{"formula": "BaNa2S2", "sg": "I4/mmm", "xc": "WC", "elastic constant C33 [GPa]": 83.10, "elastic constant C44 [GPa]": 8.15, "Poisson's ratio (Hill average)": 0.326, "longitudinal speed of sound in a polycrystal [km/s]": 4.173, "transverse speed of sound in a polycrystal [km/s]": 2.121, "elastic Debye temperature [K]": 244.7}
{"formula": "MgBeSe2", "sg": "I-42d", "xc": "DFT-PBEsol", "elastic constant C33 [GPa]": 71.20, "elastic constant C44 [GPa]": 38.61, "Poisson's ratio (Hill average)": 0.308, "longitudinal speed of sound in a polycrystal [km/s]": 5.074, "transverse speed of sound in a polycrystal [km/s]": 2.670, "elastic Debye temperature [K]": 322.1}
{"formula": "BaGeN2", "sg": "P4/nmm", "xc": "DFT-PBEsol", "elastic constant C33 [GPa]": 177.1, "elastic constant C44 [GPa]": 37.23, "Poisson's ratio (Hill average)": 0.367}
{"formula": "AlAs4In3", "sg": "I-42m", "xc": "DFT-PBEsol", "elastic constant C33 [GPa]": 85.29, "elastic constant C44 [GPa]": 39.01, "Poisson's ratio (Hill average)": 0.288, "Vickers hardness (empirical estimate) [GPa]": 4.454, "longitudinal speed of sound in a polycrystal [km/s]": 4.361, "transverse speed of sound in a polycrystal [km/s]": 2.380}
{"formula": "Ag3LaPd2", "sg": "P6/mmm", "xc": "DFT-PBEsol", "elastic constant C33 [GPa]": 201.7, "elastic constant C44 [GPa]": 41.33, "Drude plasma energy (mean over directions) [eV]": 3.623, "Drude plasma energy (in the basal plane) [eV]": 3.173, "Drude plasma energy (along c) [eV]": 4.386, "resistivity times mean free path, ρλ (mean over directions) [10⁻¹⁶ Ω m²]": 24.96}
{"formula": "P4Te3", "sg": "R-3m", "xc": "DFT-PBEsol", "elastic constant C33 [GPa]": 84.97, "elastic constant C44 [GPa]": 75.00, "Poisson's ratio (Hill average)": 0.245, "longitudinal speed of sound in a polycrystal [km/s]": 4.616, "transverse speed of sound in a polycrystal [km/s]": 2.682, "elastic Debye temperature [K]": 318.5}
{"formula": "HfN3TaV", "sg": "P-6", "xc": "DFT-PBEsol", "elastic constant C33 [GPa]": 636.0, "elastic constant C44 [GPa]": 140.8, "Drude plasma energy (mean over directions) [eV]": 3.157, "Drude plasma energy (in the basal plane) [eV]": 2.918, "Drude plasma energy (along c) [eV]": 3.589, "resistivity times mean free path, ρλ (mean over directions) [10⁻¹⁶ Ω m²]": 19.59}
{"formula": "PRhSr", "sg": "P-6m2", "xc": "hybrid DFT (HSE06)", "elastic constant C33 [GPa]": 112.9, "elastic constant C44 [GPa]": 32.09, "Poisson's ratio (Hill average)": 0.312, "longitudinal speed of sound in a polycrystal [km/s]": 5.021, "transverse speed of sound in a polycrystal [km/s]": 2.625, "elastic Debye temperature [K]": 314.9}
{"formula": "MgSc2HfO6", "sg": "R3", "xc": "DFT-PBEsol", "elastic constant C33 [GPa]": 245.8, "elastic constant C44 [GPa]": 80.15, "Poisson's ratio (Hill average)": 0.297, "longitudinal speed of sound in a polycrystal [km/s]": 7.032, "transverse speed of sound in a polycrystal [km/s]": 3.781, "elastic Debye temperature [K]": 557.2}
{"formula": "As2Cs2HgNa2", "sg": "R-3m", "xc": "PBEsol+SOC", "elastic constant C33 [GPa]": 26.47, "elastic constant C44 [GPa]": 1.01, "Poisson's ratio (Hill average)": 0.408, "longitudinal speed of sound in a polycrystal [km/s]": 2.095, "transverse speed of sound in a polycrystal [km/s]": 0.827, "elastic Debye temperature [K]": 83.77}
{"formula": "Be2MgN2", "sg": "P-3m1", "xc": "DFT (r2SCAN)", "elastic constant C33 [GPa]": 434.2, "elastic constant C44 [GPa]": 171.4, "Poisson's ratio (Hill average)": 0.148, "longitudinal speed of sound in a polycrystal [km/s]": 11.95, "transverse speed of sound in a polycrystal [km/s]": 7.680, "elastic Debye temperature [K]": 1278}
{"formula": "Ca2IrZnC", "sg": "P4/mmm", "xc": "DFT-PBEsol", "elastic constant C33 [GPa]": 420.0, "elastic constant C44 [GPa]": 30.12, "Poisson's ratio (Hill average)": 0.261, "longitudinal speed of sound in a polycrystal [km/s]": 4.900, "transverse speed of sound in a polycrystal [km/s]": 2.785, "elastic Debye temperature [K]": 343.5}
{"formula": "H6PtZn", "sg": "R-3", "xc": "DFT-PBEsol", "elastic constant C33 [GPa]": 100.9, "elastic constant C44 [GPa]": 18.07, "Poisson's ratio (Hill average)": 0.232, "longitudinal speed of sound in a polycrystal [km/s]": 3.035, "transverse speed of sound in a polycrystal [km/s]": 1.793, "elastic Debye temperature [K]": 293.7}
{"formula": "NaLi2WO3F3", "sg": "R3", "xc": "DFT-PBEsol", "elastic constant C33 [GPa]": 96.56, "elastic constant C44 [GPa]": 26.80, "highest zone-centre vibration of the computed cell [cm⁻¹]": 916.9, "energy of mixing from Na3WO3F3 and Li3WO3F3 in the R3 structure [meV/atom]": -1.183, "Poisson's ratio (Hill average)": 0.260, "longitudinal speed of sound in a polycrystal [km/s]": 4.453}
{"formula": "sodium hexafluorohafnate (Na2HfF6)", "sg": "P-31m", "xc": "DFT-PBEsol", "elastic constant C33 [GPa]": 69.35, "elastic constant C44 [GPa]": 33.72, "Poisson's ratio (Hill average)": 0.272, "longitudinal speed of sound in a polycrystal [km/s]": 4.065, "transverse speed of sound in a polycrystal [km/s]": 2.275, "elastic Debye temperature [K]": 312.9}
{"formula": "S2SeY3", "sg": "P-3m1", "xc": "DFT-PBEsol", "elastic constant C33 [GPa]": 125.7, "elastic constant C44 [GPa]": 78.24, "Drude plasma energy (mean over directions) [eV]": 5.452, "Drude plasma energy (in the basal plane) [eV]": 5.514, "Drude plasma energy (along c) [eV]": 5.327, "resistivity times mean free path, ρλ (mean over directions) [10⁻¹⁶ Ω m²]": 12.68}
{"formula": "Au2CaGa2Sc", "sg": "P-3m1", "xc": "DFT-PBEsol", "elastic constant C33 [GPa]": 89.55, "elastic constant C44 [GPa]": 32.94, "Poisson's ratio (Hill average)": 0.259, "longitudinal speed of sound in a polycrystal [km/s]": 3.979, "transverse speed of sound in a polycrystal [km/s]": 2.269, "elastic Debye temperature [K]": 278.4}
{"formula": "GaIr3", "sg": "I4/mcm", "xc": "DFT (r2SCAN)", "elastic constant C33 [GPa]": 448.8, "elastic constant C44 [GPa]": 114.8, "Poisson's ratio (Hill average)": 0.336, "longitudinal speed of sound in a polycrystal [km/s]": 4.889, "transverse speed of sound in a polycrystal [km/s]": 2.430, "elastic Debye temperature [K]": 334.6}
{"formula": "CrFe3Ir3V", "sg": "P-6m2", "xc": "DFT-PBEsol", "remark": "doubtful", "elastic constant C33 [GPa]": 496.7, "elastic constant C44 [GPa]": 160.1, "Poisson's ratio (Hill average)": 0.231, "longitudinal speed of sound in a polycrystal [km/s]": 5.910, "transverse speed of sound in a polycrystal [km/s]": 3.495, "elastic Debye temperature [K]": 501.1}
{"formula": "Al4GeSb2Te", "sg": "I-42m", "xc": "DFT-PBEsol", "elastic constant C33 [GPa]": 81.00, "elastic constant C44 [GPa]": 36.62, "highest zone-centre vibration of the computed cell [cm⁻¹]": 354.5, "Poisson's ratio (Hill average)": 0.273, "longitudinal speed of sound in a polycrystal [km/s]": 4.728, "transverse speed of sound in a polycrystal [km/s]": 2.644}
{"formula": "Ge5Se5SnTe", "sg": "P3m1", "xc": "DFT-PBEsol", "elastic constant C33 [GPa]": 55.14, "elastic constant C44 [GPa]": 31.14, "Poisson's ratio (Hill average)": 0.253, "longitudinal speed of sound in a polycrystal [km/s]": 3.758, "transverse speed of sound in a polycrystal [km/s]": 2.160, "elastic Debye temperature [K]": 250.3}
{"formula": "Ge3Pb2Sn7", "sg": "P3m1", "xc": "DFT-PBEsol", "elastic constant C33 [GPa]": 77.70, "elastic constant C44 [GPa]": 18.74, "highest zone-centre vibration of the computed cell [cm⁻¹]": 233.4, "Poisson's ratio (Hill average)": 0.293, "longitudinal speed of sound in a polycrystal [km/s]": 3.369, "transverse speed of sound in a polycrystal [km/s]": 1.822}
{"formula": "Au3HgTa4Zr4", "sg": "I4mm", "xc": "DFT-PBEsol", "elastic constant C33 [GPa]": 221.6, "elastic constant C44 [GPa]": 68.73, "Poisson's ratio (Hill average)": 0.336, "longitudinal speed of sound in a polycrystal [km/s]": 4.131, "transverse speed of sound in a polycrystal [km/s]": 2.051, "elastic Debye temperature [K]": 257.3}
{"formula": "BaCsF3", "sg": "R3c", "xc": "DFT-PBEsol", "elastic constant C33 [GPa]": 30.38, "elastic constant C44 [GPa]": 12.74, "Poisson's ratio (Hill average)": 0.342, "longitudinal speed of sound in a polycrystal [km/s]": 3.196, "transverse speed of sound in a polycrystal [km/s]": 1.565, "elastic Debye temperature [K]": 180.7}
{"formula": "KPtO6I", "sg": "P312", "xc": "DFT-PBEsol", "elastic constant C33 [GPa]": 46.42, "elastic constant C44 [GPa]": 14.65, "Poisson's ratio (Hill average)": 0.295, "longitudinal speed of sound in a polycrystal [km/s]": 4.139, "transverse speed of sound in a polycrystal [km/s]": 2.232, "elastic Debye temperature [K]": 297.0}
{"formula": "CaMgBi", "sg": "I4/mmm", "xc": "BEEF-vdW", "elastic constant C33 [GPa]": 71.27, "elastic constant C44 [GPa]": 16.92, "Poisson's ratio (Hill average)": 0.240, "longitudinal speed of sound in a polycrystal [km/s]": 3.553, "transverse speed of sound in a polycrystal [km/s]": 2.077, "elastic Debye temperature [K]": 222.4}
{"formula": "GaAlTe2", "sg": "P-6m2", "xc": "rVV10", "elastic constant C33 [GPa]": 32.23, "elastic constant C44 [GPa]": 8.85, "Poisson's ratio (Hill average)": 0.259}
{"formula": "AlTaTi", "sg": "P63/mmc", "xc": "DFT-PBEsol", "elastic constant C33 [GPa]": 340.1, "elastic constant C44 [GPa]": 73.70, "Drude plasma energy (mean over directions) [eV]": 2.912, "Drude plasma energy (in the basal plane) [eV]": 2.691, "Drude plasma energy (along c) [eV]": 3.310, "resistivity times mean free path, ρλ (mean over directions) [10⁻¹⁶ Ω m²]": 22.79}
{"formula": "Ba4PSb", "sg": "P4/mmm", "xc": "DFT-PBEsol", "elastic constant C33 [GPa]": 55.05, "elastic constant C44 [GPa]": 6.83, "Drude plasma energy (mean over directions) [eV]": 2.285, "Drude plasma energy (in the basal plane) [eV]": 2.269, "Drude plasma energy (along c) [eV]": 2.316, "resistivity times mean free path, ρλ (mean over directions) [10⁻¹⁶ Ω m²]": 34.16}
{"formula": "Ag2Cl6Hf", "sg": "R-3", "xc": "DFT-PBEsol", "elastic constant C33 [GPa]": 33.19, "elastic constant C44 [GPa]": 6.86, "Poisson's ratio (Hill average)": 0.316, "longitudinal speed of sound in a polycrystal [km/s]": 2.244, "transverse speed of sound in a polycrystal [km/s]": 1.165, "elastic Debye temperature [K]": 134.0}
{"formula": "LaPO4", "sg": "I41/a", "xc": "DFT-PBEsol", "elastic constant C33 [GPa]": 204.3, "elastic constant C44 [GPa]": 53.20, "Poisson's ratio (Hill average)": 0.366, "longitudinal speed of sound in a polycrystal [km/s]": 6.240, "transverse speed of sound in a polycrystal [km/s]": 2.872, "elastic Debye temperature [K]": 418.7, "observed": "LaPO4 (monazite, P21/c): Poisson's ratio 0.28"}
{"formula": "BaMg2O8P2", "sg": "P-3", "xc": "WC", "elastic constant C33 [GPa]": 102.6, "elastic constant C44 [GPa]": 19.82, "Poisson's ratio (Hill average)": 0.364, "longitudinal speed of sound in a polycrystal [km/s]": 5.765, "transverse speed of sound in a polycrystal [km/s]": 2.663, "elastic Debye temperature [K]": 360.4}